AuFeV2 (P4/mmm), under an applied pressure of 8 GPa by PET-OMat-S (machine-learned potential) -> volume 13.4 Å³ per atom
ZrTi3Si3Ge (Pm) by PET-OMat-S (machine-learned potential) -> bulk modulus 138 GPa
GeSiN2O (Cm), uniaxially strained by +3% along [010] by GLLB-SC -> theoretical band gap 5.30 eV
TaTi (Cmmm) by DFT (PBE) -> lattice constant a 3.277 Å, lattice constant b 4.643 Å, lattice constant c 4.645 Å, density 10.75 g/cm³, mean distance to the nearest neighbour 2.841 Å, shortest distance from Ta to its first shell of neighbours 2.841 Å